First-principles data

Formula & Space group & System & Method & Remark & Cell volume per atom [Å^3/atom] \\
\hline
Pb₂HfNbO₆ & P4/mmm & +1.5% biaxial strain in the (001) plane & optB88-vdW & doubtful: the cell isn't fully relaxed & 14.2 \\
LiCuSn & P6₃/mmc & - & PBEsol & - & 16.4 \\
Hf₃NbO₈ & P-4m2 & +0.8% biaxial strain in the (110) plane & PBE & - & 11.2 \\
SnGe₂SiO₈ & Pmmm & +1% uniaxial strain along [010] & PBE & - & 10.1 \\
Na3H6AsO7 & R3 & - & PBE & - & 9.8 \\
Ag₂CuSn & Pmm2 & +1% biaxial strain in the (001) plane & LDA & - & 16.4 \\
ZrNbN2 & P3m1 & - & PET-MAD-S 1.6 (machine-learned potential) & - & 14.4 \\
In₃AlGa₂P₆ & P31m & - & PET-OMat-S (machine-learned potential) & - & 23.6 \\